DFT results

Task: estimate the HSE06 result for a single N-for-O substitution in an amorphous oxide with cation composition In:Ga:Zn = 1:1:2 (at an O site originally bonded to Zn at 1.97 Å, Zn at 2.07 Å, In at 2.13 Å, In at 2.29 Å) (remark: a learned potential made the glass; not checked against measurements, and a related check on crystals missed; a single hole may be bound too weakly; one site in one model).
Answer: effective electron correlation energy (U) 0.10 eV

Q: What does ωB97M-V//r²SCAN+rVV10 give for the reaction H(g) + Cl* → HCl(g) (abstraction by a radical) at a surface C atom at a step's edge on stepped (0001) surface of 4H-SiC (bilayer step height), all other surface sites capped by H (a neighbouring C bears H, 2.62 nm² cell) (remark: not checked against measurements)?
A: The adsorption energy of the reactant before it reacts (negative values mean binding) is 0.06 eV, the net reaction energy including product desorption, from separated reactants to separated products is -1.24 eV, the reaction energy excluding product desorption (separated reactants to adsorbed products) is -1.43 eV and the product desorption energy is 0.19 eV.

Q: What does transition-state theory on rev-vdW-DF2//r²SCAN+rVV10 give for the reaction [C2H3O2]* + AlMe2(OiPr) → Me* + [C2H3O2]AlMe(OiPr)* (AlMe2(OiPr) = isopropoxodimethylaluminium) at a full inhibitor layer of acetic acid (bound by AcOH + OH* → C2H3O2* + H2O; 5.4 per nm²), less one molecule per cell, on amorphous Al₂O₃ surface bearing 7.2 OH groups per nm² (1.11 nm² cell, gas at 10 Pa) (remark: not checked against measurements; an unconfirmed saddle; one patch of a glass that a learned potential made; the reference layer relaxed to a lower form; the slab has a lower form; with estimated vibrations)?
A: The log k (base 10, k in s⁻¹) for the surface reaction from the adsorbed state at 250 °C is -6.2.

Q: What does r²SCAN give for S substituting for Si at the coincidence interface of Si-terminated CoSi2(111) with N-terminated wurtzite AlN(000-1) (substituting for Si 1.3 Å from the interface plane, one solute atom per 1.10 nm², matched at 9:13 surface cells, rotated by 13.9°, AlN strained by 0.7% and 0.7%) (remark: not checked against measurements; an idealized interface, with no sites tried inside the AlN)?
A: The segregation energy relative to a substitutional site in bulk CoSi₂ (negative = favorable segregation) is -0.24 eV.

Q: What does CCSD(T)//ωB97X-D3(BJ) give for the gas-phase dissociation NiCp → Ni + Cp (remark: not checked against measurements)?
A: The BDE at 0 K is 3.27 eV.

Task: estimate the a collision-limit estimate on ωB97M(2)//PBE0-D3(BJ) result for the gas-phase reaction [La(NEt2)3]2 → 2 La(NEt2)3 (remark: not checked against measurements).
Answer: common logarithm of an upper bound on the high-pressure-limit rate constant in s⁻¹ at 200 °C -2.5, common logarithm of an upper bound on the high-pressure-limit rate constant in s⁻¹ at 300 °C 1.6 and common logarithm of an upper bound on the high-pressure-limit rate constant in s⁻¹ at 400 °C 4.5

Task: estimate the PBEsol result for rutile TiO2 ((111) film clamped to the lattice of IrO2, space group Cm, the ideal rutile cell's axes a ≤ b, single domain at 0 K and fixed strain) (remark: the same calculation in r2SCAN+rVV10 missed its lab check; a very soft mode makes the permittivity uncertain normal to the film; functionals disagree on whether it's polar; the cell is polar, so this may be a frozen ferroelectric's response; its symmetry isn't settled; undoped rutile TiO2 comes out much too soft).
Answer: smallest principal static dielectric constant ε_s,min 83.6, principal static dielectric constant ε_2 (ε_1 ≤ ε_2 ≤ ε_3) 160 and largest principal static dielectric constant 1430

Task: estimate the r²SCAN result for Si replacing Al at the coincidence heterointerface of RuAl(110) and the Ta-terminated (0001) face of WC-prototype TaN (one solute atom per 1.51 nm², matched at 6:10 surface cells, rotated by 24.7°, TaN strained by 1.6% and -0.5%) (remark: this method missed its lab check; an idealized interface, with no sites tried inside the TaN; the host has moments that may be an artifact; may not be fully relaxed; the conductor would break within itself first).
Answer: Rice-Wang strengthening energy per solute atom (positive = strengthening, negative = embrittling), solute remaining on the TaN surface 3.09 eV and ΔW_sep (solute on the TaN fracture surface) 0.33 J/m²

Task: estimate the r²SCAN result for an In atom (neighbours O at 2.02, 2.07 and 2.16 Å; nearest metal In at 3.12 Å; 2.83 Å from the defect) with the most spin in its sphere at interstitial H (charge 0; as a hydroxyl; nearest metals Ga at 2.4 Å, Ga at 2.6 Å, In at 2.7 Å, In at 2.8 Å and Ga at 2.8 Å) in amorphous In-Ga oxide (In:Ga = 1:1) (remark: a learned potential made the glass; this form is never the stable one in HSE06).
Answer: l = 0 component of the spin population in the atom's PAW augmentation sphere 0.149 electrons, p contribution to the atom's net spin in its projector augmented-wave (PAW) sphere 0.113 electrons and d-projected spin population within the atomic PAW sphere 0.001 electrons

Task: estimate the BEEF-vdW on rescaled rev-vdW-DF2 geometries result for Al-terminated RuAl(100) with one Ru atom 1.3 Å below the surface replaced by Ge (remark: the same calculation in rev-vdW-DF2 missed its lab check on pure metals; metastable, as the impurity lies lower away from the site).
Answer: substitutional formation energy E_form (Ge supplied by solid germanium, Ru removed to solid ruthenium) 1.93 eV and solute segregation energy (zero at the corresponding site 4.3 Å deep, negative where this site is more stable) 0.94 eV

Q: What does r²SCAN+rVV10 give for antipolar orthorhombic (Pbca) ZrO2 with La on 6.25% of the cation sites, Al on 6.25% of the cation sites and compensating vacancies on 3.12% of the O sites (stress-free, one quasi-random Zr28La2Al2O62 cell)?
A: The mean Bader charge on La atoms is 2.14 e, the mean Bader charge on Zr atoms is 2.68 e, the mean Bader charge on Al atoms is 2.59 e and the mean Bader charge on O atoms is -1.36 e.

Q: What does HSE06 give for an O vacancy near the interface of SiO2 on GaN(1-100) (0.7 Å into the amorphous SiO2 from interface 2, at a site bonded to 1 Ga + 1 Si) (remark: one site in one model; this method missed its lab check)?
A: The isotropic part of the 69Ga hyperfine tensor at the atom with the largest spin, charge state +1 is 4583.5 MHz.

Task: estimate the LAK on r²SCAN geometries result for a Ga atom (bonded to 4 O; 2.35 Å from the defect) at interstitial H (charge -1; as H on metal; nearest metals Zn at 1.6 Å, In at 2.1 Å, Ga at 2.3 Å, Ga at 2.9 Å and Ga at 3.0 Å) in amorphous InGaZnO₄ cooled from the melt at 270 K/ps (remark: such values missed their lab check; a learned potential made the glass; usually not the lowest form at this charge).
Answer: C_Q(⁷¹Ga) 18.2 MHz

Q: What does PBE0-D3(BJ)//ωB97X-D3(BJ) give for the gas-phase electron-impact dissociative ionization AlF₃(CO) + e⁻ → F⁺ + AlF₂(CO) + 2e⁻ (remark: not checked against measurements)?
A: The thermochemical onset at 0 K is 23.91 eV.

Q: What does r²SCAN+rVV10 give for an F atom (in F5W; bonded to W; F-W 1.85 Å) of the adsorbed product of the step O-H* + WF6 → O-WF5* + HF on hydroxylated (1̄11) surface of monoclinic HfO₂ with 2.3 terminal and 2.3 bridging OH groups per nm² (coverage 0.76 per nm²) (remark: the product may have lower forms)?
A: The height above the topmost non-hydrogen atom of the adsorbate-free surface is 2.2 Å.

Q: What does HSE06 give for magnesium- and titanium-codoped wurtzite GaN, with 4.17% and 4.17% of cation sites occupied, respectively (stress-free, one quasi-random Ga44Mg2Ti2N48 cell, single domain) (remark: not checked against measurements)?
A: The 33 component of the piezoelectric stress tensor e is 0.82 C/m², the 31 component of the piezoelectric stress tensor e is -0.40 C/m², the 15 component of the piezoelectric stress tensor e is -0.27 C/m² and the e31,eff of a substrate-clamped thin film is -0.62 C/m².